First-principles data

HSE06-D3(BJ)//r²SCAN+rVV10 run on otherwise clean Si(001)-2×1, strained by −1.5% in its plane, reaction Cl* + H* → HCl(g) (recombinative desorption) at neighbouring atoms of two dimers in one row (Si-Cl and Si-H), 2.29 nm² cell (remark: not checked against measurements; a state with two lone dangling bonds may have a lower, spin-polarized form) finished: reaction energy including product desorption = 2.60 eV
harmonic transition-state theory on optB88-vdW//rev-vdW-DF2 run on the reaction SiCl3OCH(CH3)2* → SiCl2OCH(CH3)2* + Cl* on Si-terminated C54-TiSi2(111) (remark: the same calculation in rev-vdW-DF2 missed its lab check on barriers) finished: log10 of the forward rate constant in s⁻¹ at 200 °C = 4.6, log10 of the forward rate constant in s⁻¹ at 300 °C = 6.0, log10 of the forward rate constant in s⁻¹ at 400 °C = 7.0, log10 of the backward rate constant in site⁻¹ s⁻¹ at 300 °C and unit coverages = 0.3, log10 of the fraction of gas-phase collisions with the surface that lead to reaction at 300 °C = -5.4
DFT-HSE06 run on wurtzite ZnO in P63mc, N on O's site next to a vacancy of Zn, charge +1, spin 1, about C1 symmetry, nucleus: O with 4 Zn at 1.94 to 1.98 Å, 3.34 Å from the atom with the most spin finished: p-projected spin magnetization within the atom's PAW sphere = 0.012 electrons
PBEsol + defect scattering theory run on Al3Nb in I4/mmm, Nb vacancy, D022 structure (remark: not checked against measurements; only the initial slope, as a whole at.% may add far less) finished: Δρ_0,avg/c in the dilute limit = 94.8 μΩ cm per at.%
DFT-r2SCAN run on In-Ga-Zn oxide (amorphous, 2:1:1 metal atomic ratio), 18 Ga atoms, defect-free, quenched sample 6 (remark: such values missed their lab check; a learned potential made the glass) finished: mean absolute C_Q(⁷¹Ga) (all sites) = 17.0 MHz, ⁷¹Ga QCC C_Q (mean magnitude over the 13 atoms with oxygen coordination number 4) = 17.5 MHz, ⁷¹Ga QCC C_Q (mean magnitude over the 5 atoms with oxygen coordination number 5) = 15.6 MHz
DFT-PBEsol run on a 4-atom Pd cluster on α-cristobalite SiO2(101) with 4.9 single silanols per nm², lowest form found, unreacted with the surface (remark: the same calculation in r2SCAN+rVV10 missed its lab check; may include a change of the surface itself; rests on an intact structure that is metastable against reacting with the surface) finished: adatom detachment energy (one atom, final state an isolated adatom) = 1.52 eV
LAK on r²SCAN geometries run on low-density non-crystalline InGaZnO4 (mass density 5.24 g/cm³), O atom (neighbours In at 2.09 Å (which has 4 O), In at 2.20 Å (6 O), In at 2.28 Å (5 O), In at 2.33 Å (6 O); 3.49 Å from the defect) at an O vacancy (charge +1; the missing O was bonded to 1 In, 1 Ga and 1 Zn; nearest metals Ga at 1.7 Å, In at 2.2 Å, Zn at 3.0 Å, Zn at 3.4 Å and Zn at 3.8 Å) (remark: a learned potential made the glass; this form is never the stable one in HSE06) finished: s-channel spin population in the atom's projector augmented-wave sphere = 0.003 electrons, p-projected spin density integrated over the atomic PAW sphere = 0.059 electrons
B3LYP-D4/C-PCM with 12 explicit outer waters run on aqueous [VOCl2(H2O)3], octahedral, doublet finished: average V–Cl bond length = 2.413 angstrom, mean bond length ⟨V–O_oxo⟩ = 1.587 angstrom, average V–OH₂ bond length = 2.141 angstrom, number of H-bonds donated by the solute to the outer waters = 6, H-bond count with outer waters (solute as acceptor) = 4
r²SCAN+rVV10 run on clean Mo(110), reaction [O]* + MoCl5 → Cl* + [O]MoCl4* at a full inhibitor layer of pivalic acid (bound by tBuCOOH → C5H9O* + O* + ½ H2; 2.6 per nm²), 1.54 nm² cell (remark: not checked against measurements; other bonds change too) finished: reaction energy with the products still adsorbed, referenced to the separated reactants = -2.15 eV, reaction energy to the fully separated products, referenced to the separated reactants = 0.20 eV
LAK on r²SCAN geometries run on amorphous indium gallium oxide with an atomic In:Ga ratio of 2:1, O atom (bonded to 2 In and 1 Ga; 2.95 Å from the defect) at an O vacancy holding two H (charge 0; as two H on metals; the missing O was bonded to 3 In and 1 Ga; nearest metals Ga at 1.9 Å, In at 2.2 Å, In at 2.3 Å, In at 2.5 Å and In at 3.4 Å) (remark: such values missed their lab check; a learned potential made the glass) finished: ¹⁷O QCC (C_Q) = 4.76 MHz
B2GP-PLYP-D3(BJ)//ωB97X-D3(BJ) run on gaseous TiH(NHMe)3, name: hydridotris(methylamido)titanium (remark: not checked against measurements) finished: vertical ionization potential = 8.65 eV, adiabatic IP (cation undergoes rearrangement) = 6.38 eV, adiabatic EA = 0.14 eV, vertical detachment energy of the anion = 0.67 eV
harmonic transition-state theory on r²SCAN+rVV10//rev-vdW-DF2 run on *CH3NH2 → *CH3NH + *H over Ru(10-11) (remark: the same calculation in rev-vdW-DF2 missed its lab check on barriers) finished: log10 of the forward rate constant in s⁻¹ at 200 °C = 4.9, log10 of the forward rate constant in s⁻¹ at 300 °C = 6.3, log10 of the forward rate constant in s⁻¹ at 400 °C = 7.2, log10 of the backward rate constant in site⁻¹ s⁻¹ at 300 °C and unit coverages = 1.0, log10 of the fraction of gas-phase collisions with the surface that lead to reaction at 300 °C = 0.0
HISS run on baddeleyite-type HfO2, point defect Sr_Hf, net spin 0 μB at charge 0 and 1 μB at charge -1, in a metastable form at charge -1 (remark: one charge is never the lowest (negative U); the carrier changes its orbital on the way; one vibration describes it poorly; the host also self-traps holes; from an extrapolated curve; such barriers missed their lab check, and real ones can be far lower) finished: Marcus barrier for valence-band hole capture by the -1 charge state = 0.17 eV
ωB97X-D3(BJ) run on gaseous Ta(vinyl)Cl4, name: tetrachloro(vinyl)tantalum finished: maximum Cl–Ta–Cl valence angle = 173 °
PBE0-D3(BJ)//ωB97X-D3(BJ) run on the gas-phase dissociative ionization e⁻ + GeEt2Cl2 → GeEtCl2⁺ + C2H5 + 2 e⁻ (remark: not checked against measurements) finished: thermochemical threshold at 0 K = 10.62 eV
HSE06 on r²SCAN+rVV10 geometries run on anatase-based superlattice with TiO2 and SnO2 layers parallel to the (001) plane, 3 and 1 cation planes in turn, stress-free (remark: not checked against measurements) finished: energy relative to 0.75 anatase TiO2 + 0.25 rutile SnO2 = 116.0 meV per formula unit
r²SCAN+rVV10 run on OH on β-Si3N4(0001) with surface coverages of 6.0 NH2/nm² and 6.0 NH/nm², coverage 0.67 per nm², intact (remark: a self-trapped state could be lower; the gap nearly closes, so it's sensitive to the cell and method) finished: minimum H-bond length, surface N-H···O (H···acceptor distance) = 1.90 angstrom, largest change in O-H bond length on adsorption = -0.009 angstrom
DD-r²SCAN run on 4H-SiC in P6_3mc, no. 186, point defect O_i, net spin 1 μB at charge +1 and 0 μB at charge 0, in a metastable form at charge 0 (remark: such values missed their lab check) finished: effective mode energy in charge state +1, one-dimensional +1/0 configuration coordinate = 43 meV, relaxation energy in charge state 0, from the equilibrium geometry of charge state +1 = 1.39 eV, Huang-Rhys parameter for charge state 0, from the relaxed geometry of charge state +1 = 21, effective mode energy in charge state 0, one-dimensional +1/0 configuration coordinate = 64 meV
ωB97X-D3(BJ) run on TS for the homogeneous vapor-phase exchange of ligands that converts GaF3 and BH3 into GaHF2 and BH2F, singlet path, step 2 of 2 finished: B-F bond distance (bond that forms during the reaction) = 1.40 angstrom, B-F Mayer bond order (bond formed by the reaction) = 0.89
DFT-HSE06 run on Sb adatom on free-standing monolayer 2H-MoS2 (remark: such sites, shapes and spins missed their lab check) finished: Δz of Sb above the outermost atomic plane (q = 0) = 3.48 angstrom, net Bader charge of Sb in the 0 charge state = 0.04 e, net spin magnetic moment (q = -1) = 0.0 Bohr magnetons, distance from Sb to the nearest S atom, charge state q = -1 = 2.31 angstrom, Δz of Sb above the outermost atomic plane (q = -1) = 2.34 angstrom, net Bader charge of Sb in the -1 charge state = 0.07 e
scalar-relativistic MP2 run on neutral Ne atom interacting with a neutral Pd atom in vacuum, lowest electronic state found, relative to the separate atoms (remark: not checked against measurements) finished: interaction energy at a separation of 1.2 Å = 28.91 eV, interaction energy at a separation of 1.3 Å = 18.05 eV, interaction energy at a separation of 1.4 Å = 11.17 eV, interaction energy at a separation of 1.5 Å = 6.873 eV, interaction energy at a separation of 1.6 Å = 4.242 eV, interaction energy at a separation of 1.8 Å = 1.694 eV
B3LYP-D4/C-PCM with no outer waters run on [Co(N2H4)(H2O)5]²⁺ in aqueous solution, octahedral, quartet, ligand bound by 1 amine N; ligand, in any protonation state: hydrazine finished: Co–N_amine bond distance = 2.148 angstrom, r_min(Co–O_water) = 2.125 angstrom, largest Co–O_w bond distance = 2.142 angstrom
ωB97X-D3(BJ) run on the transition state of the gas-phase reaction HfCl4 + Si(OSiH3)3 → HfCl3 + SiCl(OSiH3)3, doublet path; second reactant: a molecular model of an E′ centre, which is a threefold Si with an unpaired electron; surface modeled: silica (remark: another of the model's groups binds in the highest saddle, which may lie too low) finished: imaginary frequency magnitude = 73 cm^-1, length of the additional Hf-O bond between the two reactants = 2.35 angstrom, order of the additional hafnium-oxygen bond between the two reacting species from Mayer analysis = 0.26, length of the additional Hf-Si bond between the two reactants = 2.73 angstrom, order of the additional hafnium-silicon bond between the two reacting species from Mayer analysis = 0.49, net Hirshfeld charge on the first reactant moiety = -0.12 e
DFT-r2SCAN run on gallium arsenide (GaAs), nearest-neighbor O_As–V_Ga pair, in its lowest form at each charge finished: lowest diagonal component of the elastic dipole tensor in its principal axes, for charge state -1 and a Fermi level at the valence band edge (positive if it swells the crystal) = -20.8 eV, elastic dipole tensor, middle principal component, q = -1, E_F at VBM, positive if the defect expands the lattice = -15.2 eV, P_1 in the -1 charge state for E_F = E_v (elastic dipole principal values ordered P_1 ≥ P_2 ≥ P_3, positive for dilatation of the crystal) = -5.7 eV